Simulation summary

zinc oxide, substitutional Cu on the Zn site paired with substitutional Na on the Zn site, charge 0, spin 1, about Cs symmetry, nucleus: Zn with 4 O at 1.95 to 2.03 Å, 3.22 Å from the atom with the most spin, mean of 2 alike by PBEsol on HSE06 geometries (remark: the isotropic part lacks core polarization) → isotropic ⁶⁷Zn hyperfine coupling a -2.40 MHz, axial ⁶⁷Zn hyperfine coupling b (A∥ = a + 2b) 0.50 MHz